Calculated properties

r2SCAN gives Sr3CaO4 (Cmmm) a formation energy per atom of -3.01 eV atom⁻¹.
HSE06 predicts that RhAgCs2H6 (No. 164) has a volume per atom of 18.5 A^3/atom.
HISS predicts that Pb6SSe5 (No. 12) (-0.5% (100) biaxial strain) has a calculated E_g of 0.81 eV.
LDA gives Mn2PtB2 (Cmmm) (remark: doubtful: it includes the strain energy of another functional's geometry) a formation energy per atom of -0.21 eV atom⁻¹.
PBEsol gives CuSrTeF (No. 129) (ε_[100] = -2.4%, uniaxial) a volume per atom of 19.8 A^3/atom.
PET-OMat-S (machine-learned potential) predicts that ZnAgHfMg (No. 216) has an isotropic shear modulus μ (Hill approximation) of 39.29 GPa, a Hill Young's modulus E_H of 102.7 GPa, an elastic tensor component C11 of 118.5 GPa, an elastic tensor component C12 of 74.25 GPa, an elastic tensor component C44 of 57.69 GPa and a ν_VRH of 0.308.
PBEsol+DMFT predicts that L10 PtCo has a largest long-lived d-shell local moment in the paramagnetic state of 1.404 Bohr magnetons, a largest equal-time local magnetic moment of any d shell of 1.849 Bohr magnetons and a quasiparticle mass enhancement of 3.265.
CHGNet 0.3.0 (machine-learned potential) predicts that ordered ZnS0.75Se0.25 (No. 115) (remark: without LO-TO splitting) has a highest-frequency Γ mode without LO–TO splitting of 274 1/cm.